First-principles data

HISS run on PtTeSe (P3m1, trigonal) (remark: doubtful: it relaxed to a cell whose proportions differ from the given one's by over 8%) finished: theoretical energy gap = 0.6 eV